{"compound": "VNbWC3", "space_group": "I4mm", "method": "WC", "density of electronic states g(E) within roughly 0.4 eV on either side of the Fermi level [states/eV per atom]": 0.513}